We ran GW (G0W0@PBE) on galena (PbS) [Fm$\bar{3}$m] (biaxially strained by +0.75% in the (001) plane) and found that its calculated band gap E$_g$ is 0.85 eV. As measured, unstrained PbS (Fm-3m) has a band gap of 0.4 eV (298 K).
We ran PBE+D3(BJ) on HgFI [P$\bar{4}$m2] and found that its CBM effective mass is 0.14 m_e.